First-principles data

ε-FeO(OH) (Pmn2_1, no. 31) / r2SCAN+rVV10 / constant-volume dP/dT at 300 K calculated with the r2SCAN functional: 3.97 MPa/K
beta-Mg3As2 (P-3m1) / DFT (r2SCAN) / constant-volume dP/dT at 300 K calculated with the r2SCAN functional: 3.03 MPa/K
La2ZnO2Cl4 (P-4m2) / r2SCAN+rVV10 / constant-volume dP/dT at 300 K calculated with the r2SCAN functional: 1.43 MPa/K
LuScPtZn (P4/nmm, no. 129) / DFT (r2SCAN) / constant-volume dP/dT at 300 K calculated with the r2SCAN functional: 4.28 MPa/K